## tetragonal Cu4SbAs in #99, neutral vacancy on the Sb sublattice, 24-atom host supercell
PBEsol results
average outward displacement of the defect's nearest neighbors: -0.070 Å
largest atomic shift in the host crystal: 0.112 Å

## Cu3Au-type MnPt3, neutral vacancy on the Pt sublattice, 32-atom host supercell
PBE results
average outward displacement of the defect's nearest neighbors: -0.050 Å
largest atomic shift in the host crystal: 0.064 Å